Simulation summary

monoclinic Cd₂Hg₂MgSe₅ (#5) was studied in r²SCAN+rVV10, where its bulk elastic modulus equals 53 GPa.
monoclinic Cd₂Ge₂SbAs₃ (11-1) (#5) was studied in r²SCAN+rVV10, where its surface energy σ equals 0.65 J/m2.
monoclinic ZnMnO₅P (#15) was studied in r²SCAN+U, where its largest local moment equals 3.30 Bohr magnetons, its saturation magnetic polarisation J_s equals 0.00 T and its magnetic energy difference ΔE = E_other − E_FM (lowest-energy other order) equals -2 meV per magnetic atom.
Within optB86b-vdW, trigonal Ta₂Se (0001) (#164) is found to have a surface energy σ of 0.23 J/m2.